Task: estimate the r2SCAN result for the (11-20) surface plane of PtNi3 in R-3m (6.5-Å-thick slab).
Answer: density of states N(E) averaged over approximately EF ± 0.2 eV 1.128 states/eV per atom, spin polarisation in the vicinity of the Fermi level -70.17 % and maximum site-projected spin moment 0.988 μ_B

Q: What does mBJ give for an Ir_Be center in B3 BeS (1-in-27 replacement)?
A: The M_tot per cell is 3 μ_B and the maximum site-projected spin moment is 1.702 μ_B.

Q: What does r2SCAN+SOC give for a Bi_Zr center in Mg2HfZrN4 in P2/m (1-in-4 replacement)?
A: The substitutional energy is 8.4 eV.

Task: estimate the r2SCAN result for the (10-10) surface plane of Zr6CN2 in P-31m (4.9-Å-thick slab).
Answer: density of states N(E) averaged over approximately EF ± 0.2 eV 0.819 states/eV per atom

Task: estimate the r2SCAN result for RhNi2Zn3 in P4/mmm.
Answer: mean atomic volume 12 Å3/atom

Q: What does LDA give for TiCuAl2 in R-3m?
A: The density of states N(E) averaged over approximately EF ± 0.2 eV is 0.752 states/eV per atom.

Task: estimate the r2SCAN+D3(BJ)-ATM result for BaLa2Te4 in Cmcm.
Answer: calculated largest Eg near the Fermi energy 1.153 eV and calculated energy of the lowest unoccupied state relative to the highest occupied state 1.153 eV

Q: What does rVV10 give for a Va_Cr^{×} center in CrI3 in P-31m (periodic cell with 24 atoms)?
A: The M_tot per cell is 12 μ_B and the maximum site-projected spin moment is 2.960 μ_B.

Q: What does PET-OMat-S (machine-learned potential) give for Fe4CoGa in P4/mmm?
A: The G_Hill is 67.45 GPa, the Hill Young's modulus EH is 173.4 GPa, the C11 is 180.0 GPa, the C12 is 105.0 GPa, the C13 is 114.0 GPa and the C33 is 187.5 GPa.

Task: estimate the PBEsol result for Sn substituting for Al (site 2 of 3) in Ga5Al3AsSb7 in Pmm2 (1 in 6) (remark: doubtful).
Answer: substitutional energy 0.6 eV

Task: estimate the PET-OMat-S (machine-learned potential) result for NbSiC2 in Pmn2_1 (remark: without LO-TO splitting).
Answer: highest optical phonon frequency at Γ 746 cm-1

Task: estimate the r2SCAN+SOC result for MoPAs in C2/m.
Answer: density of states N(E) averaged over approximately EF ± 0.4 eV 0.282 states/eV per atom

Q: What does r2SCAN give for Hf3TiN in Pm-3m?
A: The Poisson's ratio νH in the Hill approximation is 0.254, the longitudinal sound velocity vl (polycrystalline) is 4.961 km s⁻¹, the transverse acoustic velocity vT in polycrystalline form is 2.850 km s⁻¹ and the elastic Debye temperature θD is 363.0 K.

Task: estimate the PET-OMat-S (machine-learned potential) result for Nb4Ag3AuIn4 in Imm2.
Answer: transverse acoustic velocity vT in polycrystalline form 2.021 km s⁻¹ and elastic Debye temperature θD 251.7 K

Q: What does HSE06 give for Sb substituting for Ir in NbIr in P4/mmm (1 in 16) (remark: doubtful: it includes the strain energy of another functional's geometry)?
A: The substitutional energy is 0.3 eV.

Task: estimate the PBEsol result for the (100) surface of Y2Pt2In in P4/mbm (11.5 Å film).
Answer: work function φ 3.2 eV